DFT results

When CdHfO3 in R3c (R3 order with 100% unlike pairs) is calculated with PBEsol, the total energy with respect to the R$\bar{3}$-ordered phase is -5.676 meV/atom.
We ran r²SCAN+rVV10 on MnLa$_{2}$CdO$_{6}$ in No. 146 (R3 order with 71% unlike pairs) (remark: doubtful: it includes the strain energy of another functional's geometry) and found that its total energy with respect to the R$\bar{3}$-ordered phase is 158.2 meV/atom.